Crystal	Space group	Case	Method	Remark	Result
Si₃H₈* → SiH₃SiH₂SiH₂* + H* on Si-terminated IrSi(011) (b < a < c) with 8.9 Cl nm⁻² preadsorbed	-	periodic surface cell of 1.57 square nanometres	rev-vdW-DF2	the saddle has no imaginary mode on a rigid slab; DFT didn't follow the whole path	r(Si···H) of the scissile bond in the transition structure 1.57 angstrom; transition-state net Bader charge of the adsorbate 0.19 e; ZPE difference between transition state and initial state 0.01 eV
F-decorated regular Ge-Ge bond near the Ge(001)/nitrided GeO₂ interface	-	1.1 Å from interface 2 on the Ge side	r2SCAN meta-GGA	one site in one model; the passivant doesn't stay bonded at the defect; not checked against measurements	F detachment energy to a free atom (electron chemical potential at the Ge conduction band bottom, positive if bound) 3.47 eV
amorphous W₃₆Si₁₄N₅₀ with one added Zr atom	-	initial guess: largest voids, structure relaxed, mean across sites	r2SCAN meta-GGA	a learned potential made the glass	electrons lost by Zr at the lowest-barrier hop's transition state (Bader analysis) 2.12 e; volume assigned to zirconium by Bader partitioning at the transition state of the lowest-activation-energy hop 13.1 Å3; on-site magnetic moment of zirconium at the saddle point of the lowest-activation-energy hop 0 μ_B; distance from Zr to its nearest atom at the easiest hop's saddle 2.08 angstrom
hydroxylated m-HfO₂(-111) with 2.3 terminal and 2.3 bridging OH groups per nm²	-	loss peak (mostly the O-H stretch of hydrogen-bonded OH bonded to two Hf) in the infrared difference spectrum (after less before, reacting groups only, field normal to the surface, 20 cm-1 line width) of the step O-H* + MoOCl4 → O-MoOCl3* + HCl, slab model with a cell area of 1.3 nm²	r²SCAN+rVV10	such values missed their lab check in r2SCAN+rVV10; other bonds also changed, which the equation doesn't show; the product may have lower forms	harmonic wavenumber 3110 1/cm
the aqueous conversion of [TiO(C5H7O2)2(H2O)] (distorted octahedral, singlet, ligand bound by 4 carbonyl O) to [TiO(C5H7O2)2] (square pyramidal, singlet, ligand bound by 4 carbonyl O)	-	balanced by liquid water; ligand, in any protonation state: acetylacetonate	PBE0-D3(BJ)/SMD//B3LYP-D4 with no outer waters	not checked against measurements	standard free energy change ΔG° at 25 °C -7.9 kJ/mol
amorphous indium gallium zinc oxide with an atomic ratio of In:Ga:Zn = 4:1:1	-	O atom (bonded to 2 In, 1 Ga and 1 Zn; 3.49 Å from the defect) at an O vacancy holding one H (charge -1; as H on metal; the missing O was bonded to 2 In, 1 Ga and 1 Zn; nearest metals In at 1.7 Å, Ga at 1.8 Å, Zn at 2.3 Å, In at 2.5 Å and Zn at 3.8 Å)	HSE06 on r²SCAN geometries	such values missed their lab check; a learned potential made the glass; metals trap two of the electrons, and in HSE06 such forms are almost never as stable as charge +1	¹⁷O quadrupole coupling constant (C_Q) 2.13 MHz
zinc-blende GaAs	F-43m	Si on As's site next to a vacancy of Ga, charge -1, spin 1/2, about Cs symmetry, nucleus: As with 4 Ga at 2.45 to 2.47 Å, 3.99 Å from the atom with the most spin, mean of 2 alike	PBEsol on HSE06 geometries	this charge is never the stable one; not a gapped ground state in this method; the isotropic part lacks core polarization; in a test radical the isotropic part was over 25% off the all-electron value	A_iso(⁷⁵As) 24.7 MHz; ⁷⁵As dipolar hyperfine coupling A_dip (A∥ = A_iso + 2A_dip) 9.64 MHz
nitrogen on the oxygen site near the SiO₂/Si₃N₄ interface	-	interface 2, depth 0.3 Å into a-Si₃N₄, 2 silicon neighbors	HSE06 hybrid DFT	one site in one model; this method missed its lab check	E(0/-1) − EV, with EV of amorphous Si₃N₄ 1.47 eV; conduction band minimum of amorphous Si₃N₄ minus the (0/-1) charge transition level 2.97 eV; E(0/-1) − EV, with EV of amorphous SiO₂ 3.80 eV; conduction band minimum of amorphous SiO₂ minus the (0/-1) charge transition level 3.67 eV
third transition state in the aqueous cleavage of the Sc-O bond of Sc(OH)2(H2O)-OSi(OH)3 (a cluster model of a silicate of Sc) by H3PO4	-	3 further explicit waters, etchant at 1 mol/L, a path on which the metal first binds the new group; at this point: Sc-O breaks	B3LYP-D4/C-PCM	-	distance between the central Sc and the leaving O 3.172 angstrom; imaginary frequency (absolute value) 56 1/cm
α-cristobalite SiO2(101) with 4.9 single silanols per nm²	-	reaction O-H* + ScCp3 → O-Sc(C5H5)2* + CpH (first ligand exchange), 1.63 nm² cell	rev-vdW-DF2//r²SCAN+rVV10	not checked against measurements; a ligand has slipped in that state	pre-reaction adsorption energy (negative = energetically favorable) -1.10 eV
amorphous InGaZnO₄ surface bearing 6.9 OH groups per nm²	-	reaction O-HfCl3* + H2O → O-HfCl2(OH)* + HCl (co-reactant's ligand exchange; following O-H* + HfCl4 → O-HfCl3* + HCl; the grafted Hf is bonded to one O and one OH of the surface), 1.16 nm² simulation cell	HSE06-D3(BJ)//r²SCAN+rVV10	not checked against measurements; one patch of a glass that a learned potential made; other bonds change too; the reference surface relaxed to a lower form	ΔE_ads before reaction (negative if bound) -1.11 eV; energy of reaction between isolated reactants and isolated products 0.43 eV; energy of reaction from isolated reactants to adsorbed products, before any product desorbs -0.21 eV; E_des of the gaseous product 0.64 eV
SiICH₃ adsorbed at the Si-terminated ZrSi₂(021) surface, indexed with c < a < b	-	-	rev-vdW-DF2	-	minimum Si(ads)-Si(surf) bond distance 2.41 angstrom; nearest surface Zr distance from adsorbate Si 3.29 angstrom; C–H bond length in the adsorbate 1.10 angstrom; C–Si bond length in the adsorbate 1.89 angstrom; Si–I bond length in the adsorbate 2.56 angstrom
N₂H₄/Ir(211) with 1.6 EtCp nm⁻² preadsorbed	-	periodic surface cell of 1.82 square nanometres	rev-vdW-DF2	-	net QTAIM charge on the adsorbate 0.25 e; work function shift upon adsorption -0.57 eV; highest-frequency harmonic mode of the adsorbate 3394 1/cm
amorphous oxide of In and Ga in the atomic ratio 1:5	-	O atom (bonded to 3 Ga at 1.81 to 2.13 Å), undefected host, quenched structure no. 5	r²SCAN with semicore states	such values missed their lab check; a learned potential made the glass	¹⁷O quadrupole coupling constant (C_Q) 2.59 MHz
amorphous In-Ga-Zn oxide (In:Ga:Zn = 2:3:1)	-	O atom (bonded to 1 In and 2 Ga; 3.06 Å from the defect) at an O vacancy (charge +2; the missing O was bonded to 2 Ga and 1 Zn; nearest metals Ga at 2.0 Å, Zn at 2.1 Å, Zn at 2.7 Å, Ga at 3.2 Å and Ga at 3.2 Å)	r2SCAN meta-GGA	such values missed their lab check; a learned potential made the glass; includes a lasting rearrangement of the glass	¹⁷O quadrupole coupling constant (C_Q) -4.17 MHz; quadrupolar asymmetry parameter ηQ 0.89
substitutional fluorine impurity (F_O) in amorphous In-Ga-Zn-O of composition In:Ga:Zn = 2:1:2	-	at an O position whose bonds measured 1.82 and 1.85 Å to Ga and 1.98 Å to Zn before the defect was introduced	HSE06 hybrid DFT	a learned potential made the glass; not checked against measurements; one site in one model	Fermi level, counted upwards from the conduction band minimum, at which the ion takes two electrons and parts into a neutral O vacancy and a distant ion (charge +1) 0.82 eV
beryllium-doped AlP (F-43m) with a dopant concentration of 3.8×10²⁰ atoms/cm³ (1.56% of the aluminum replaced)	-	neutral dopants arranged periodically, fixed undoped r2SCAN cell, without spin-orbit interaction	HSE06 on r²SCAN geometries	not checked against measurements	doping-induced valence band edge shift (aligned at the host cores) 0.075 eV; valence-band-edge spectral weight after doping 95 %; Be-projected weight of the valence-band edge 0.8 %; doping-induced conduction band edge shift (aligned at the host cores) 0.039 eV; conduction-band-edge spectral weight after doping 100 %; Be contribution to the conduction band minimum 0.4 %
wurtzite Zn₀.₆₇Mg₀.₃₃O:Li (4.17% of cation sites) with compensating O vacancies (2.08% of O sites)	-	stress-free, single Zn₃₀Mg₁₆Li₂O₄₇ special quasirandom structure, lowest-barrier path found without constraints for polarization reversal in 48 formula units	DFT-LDA	not checked against measurements; its saddle is one of uniform reversal	ferroelectric switching energy barrier 40.9 meV per formula unit
baddeleyite (zirconium oxide)	-	Hf–Ti defect pair (Hf_Zr–Ti_Zr), charge -2, spin 1, about C1 symmetry, nucleus: Ti with 7 O at 2.15 to 2.34 Å, part of the defect and with the most spin	HSE06 hybrid DFT	not checked against measurements	⁴⁷Ti quadrupolar coupling constant -19.7 MHz; electric field gradient asymmetry parameter 0.87
ZrO₂:Nd (Pca2₁, 6.25% cation-site substitution, 1.56% of O sites vacant for charge balance)	-	(001) film, -2% biaxial strain, one Zr₃₀Nd₂O₆₃ SQS, lowest-barrier unconstrained switching path found, 32 f.u.	HSE06 on r²SCAN+rVV10 geometries	4f levels left out	calculated band-gap energy (at the transition state) 5.10 eV
amorphous indium gallium zinc oxide with an atomic ratio of In:Ga:Zn = 1:4:1	-	O atom (bonded to 3 Ga; 3.13 Å from the defect) at an O vacancy holding one H (charge -1; as H on metal; the missing O was bonded to 2 Ga and 1 Zn; nearest metals Ga at 1.3 Å, Ga at 1.7 Å, Zn at 2.1 Å, Ga at 3.0 Å and Ga at 3.5 Å)	r2SCAN meta-GGA	such values missed their lab check; a learned potential made the glass; metals trap two of the electrons, and in HSE06 such forms are almost never as stable as charge +1	¹⁷O quadrupole coupling constant (C_Q) 5.45 MHz; quadrupolar asymmetry parameter ηQ 0.15
rhenium-doped 2H-MoTe₂ (P63/mmc) at a doping concentration of 1.6×10²¹ cm⁻³ (12.5% of Mo sites)	-	bulk van der Waals crystal, ordered neutral dopants, lattice fixed at undoped-host r2SCAN+rVV10 values, mm2 (C2v) site, without spin-orbit coupling	r²SCAN on r²SCAN+rVV10 geometries	not checked against measurements; another form is close in energy, and other methods may prefer it	total magnetization per dopant atom 0.97 μ_B; μ(Re) 0.43 μ_B; spin magnetic moment on the atoms coordinating Re -0.02 μ_B
TiN(111) with a full NH adlayer extending the nitrogen sublattice	-	O atom (in C9H21O3Ti; bonded to C and Ti; accepting an H bond from N; one of 3 alike) of the adsorbed product of the step N-H* + Ti(OiPr)4 → N-Ti(OiPr)3* + iPrOH, coverage 1.08 × 10¹⁴ cm⁻²	r²SCAN ΔSCF on r²SCAN+rVV10 geometries	not checked against measurements; an idealized termination; the product may have lower forms	initial-state part of the O 1s shift (relative to O bonded to C and Ti in gaseous Ti(OiPr)4, after adding the adsorbate-free surface's work function) -0.25 eV
zirconium mononitride	Fm-3m, #225	Y diffusion by exchange with a vacancy, Zr-substitutional, in a pair with V_Zr, rich limits at Δμi = 0 or zero vacancy formation energy, whichever is reached first, without other compounds	PBEsol on r²SCAN geometries	the same calculation in r2SCAN missed its lab check; diffusion in real samples may be far faster	activation energy for diffusion including vacancy formation in the zirconium-rich limit 7.49 eV; activation energy for diffusion including vacancy formation in the nitrogen-rich limit 4.52 eV
P42/nmc HfO₂ with Se replacing 1.56% of the anions	-	σ = 0, Hf₃₂O₆₃Se supercell	r²SCAN+rVV10	the tetragonal cell is distorted, and is tetragonal only on average	volume per cation 34.13 Å3
niobium diboride	P6/mmm, #191	Mn diffusion by exchange with a vacancy, substitutional on the Nb site, paired with V_Nb	RPBE on r²SCAN geometries	not checked against measurements	vacancy–solute binding energy, positive for attraction 0.00 eV
PtCl₂(CO)₂ + HBr → PtHBrCl₂(CO)₂ (gas phase, oxidative addition)	-	-	CCSD(T)//ωB97X-D3(BJ)	the same calculation in ωB97M-V missed its lab check on transition metals' reaction enthalpies	298 K reaction enthalpy 81.4 kJ/mol
m-HfO₂(010) sandwiched by W(110) electrodes	-	W atom (bonded to 1 O at 2.31 Å and 8 W at 2.67 to 3.33 Å; 2.7 Å from the defect's centre; 0.3 Å outside the electrode's outer plane) at Si on Hf's site (2.8 Å into the monoclinic HfO2(010) from the electrode's outer plane) in a stack	r²SCAN ΔSCF	atoms' shifts narrowly missed their lab check; one small model of the interface; includes a wider rearrangement of the stack; atoms move off their sites	ΔBE (W 4f, same atom, with defect minus without) 0.26 eV
clean Cu₂O(111) surface	-	Al atom (in CH3Al; bonded to C, and to 3 O of the surface) of reacted AlMe3 (split into CH3Al (on O), CH3 (on O) and CH3CuO (with CuO from the slab, with no bond to the surface)), coverage 0.81 × 10¹⁴ cm⁻²	PBEsol ΔSCF on r²SCAN+rVV10 geometries	not checked against measurements; another termination may be more stable; the surface is metastable, as it has a lower form; includes a rearrangement of the slab; other products may be lower	XPS chemical shift of Al 2p3/2 with respect to Al bound to 3 C in gaseous trimethylaluminium -0.96 eV
HfF₄(100) slab	-	reaction Hf(tfac)3* + F* → Hf vacancy + HfF(tfac)3(g) (tfac = trifluoroacetylacetonate) at a top Hf atom (originally bonded to 6 F), in-plane supercell area: 1.52 nm2	r²SCAN+rVV10	not checked against measurements; a state may be metastable; crowded by its periodic images	desorption energy (E_des) of the etch product 4.34 eV
Al2Sc	Fd-3m	free-standing 1.09 nm thick (111) film, 9 atomic layers, both faces Al-terminated and cut 1.64 Å above the next Sc layer	r2SCAN meta-GGA	-	optimized spacing between layers 1 and 2, counted from the top surface 1.425 angstrom; optimized spacing between layers 2 and 3, counted from the top surface 0.713 angstrom; optimized spacing between layers 3 and 4, counted from the top surface 0.619 angstrom
dissociation of adsorbed CH₃OH into CH₃O* and H* on Ru(10-15) carrying 0.6 p-cymene per nm²	-	1.69 nm² cell, cymene: p-cymene	rev-vdW-DF2	not checked against measurements; the search may have missed a lower arrangement of the layer	energy change of the surface reaction, each species adsorbed on its own -1.01 eV